| Crystal | Symmetry | Case | Method | Remark | Result | measured |
|---|---|---|---|---|---|---|
| HgZnGe2As4 | I-4, #82 | - | r²SCAN+rVV10 | - | compression modulus 68 GPa | - |
| AgSbSe | Pnma, #62 | - | r²SCAN | - | E_f -0.13 eV per atom | - |
| Ga2SiTe | I-42d, #122 | F interstitial defect (F_i) | r²SCAN | may include the filling of a band | binding energy (BE) of one additional F atom 2.15 eV | - |
| CdInAsS | Pca21, #29 | - | r²SCAN+rVV10 | - | modulus of rigidity (G) 22 GPa; Young's modulus 58 GPa | - |
| stannite Cu2HgGeTe4 | I-42m, #121 | - | a learned potential, on slabs that it relaxed and DFT didn't | - | Wulff-averaged surface energy from slabs optimized by a machine learning interatomic potential without DFT relaxation 0.48 J/m²; relative area of the predominant {hkl} family on the equilibrium crystal shape (ECS), from MLIP-optimized slabs without DFT reoptimization 29 %; flatness of the Wulff polyhedron based on surface slabs relaxed only with a machine-learned force field 1.17; equilibrium crystal shape (ECS) elongation from MLFF-relaxed slabs without DFT relaxation 1; equilibrium morphology sphericity (slabs optimised by ML potential, not by DFT) 0.96 | - |
| CsYZnTe3 | Cmcm, #63 | - | r²SCAN+rVV10 | - | ρ 5.21 g/cc; energy relative to competing phases -20 meV atom⁻¹; atomization energy per atom 3.70 eV per atom | density = 5.229 g/cm³ (orthorhombic, 153 K, calculated from X-ray cell) |
| Sc4O5 | I4/m | - | r²SCAN+rVV10 | - | modulus of rigidity (G) 106 GPa; Young's modulus 264 GPa | - |
| CrCo6Ga5 | Cmmm, #65 | - | r²SCAN | - | calculated energy band gap 0.00 eV | - |